## WOI₄ (I4/m)
r2SCAN+rVV10 results
ΔH_f: -0.65 eV/atom